Simulation summary

Formula & Symmetry & Functional & Result \\
\hline
La₄SbPTe₂ & P2/m & r2SCAN+rVV10 & Re εr at 633 nm wavelength 8.2; imaginary part of the dielectric function at 633 nm 3.4 \\
ScMg3In & R3m & DFT (r2SCAN) & interband contribution to ε2 at 0.5 eV 105; interband contribution to ε2 at 0.75 eV 48; interband contribution to ε2 at 1 eV 33; interband contribution to ε2 at 1.25 eV 37; interband contribution to ε2 at 1.5 eV 27; interband contribution to ε2 at 2 eV 22 \\
Zr3Zn2Al & P4/mmm & DFT (r2SCAN) & Drude plasma frequency 3.59 eV; rms band velocity at the Fermi level 3.77 ×10⁵ m/s; interconnect figure of merit ρλ 15.6 ×10⁻¹⁶ Ω m²; lowest plasma frequency ωp 2.94 eV; plasma frequency along the direction where it is highest 3.88 eV; electrical resistivity times electron mean free path (ρ·λ) for transport along the best axis 12.6 ×10⁻¹⁶ Ω m² \\
KBaRhF₆ & F4̄3m & DFT (r2SCAN) & ⟨V_Bader⟩(K) 17.9 Å3; ⟨V_Bader⟩(Ba) 23.3 Å3; ⟨V_Bader⟩(Rh) 11.2 Å3; ⟨V_Bader⟩(F) 13.8 Å3 \\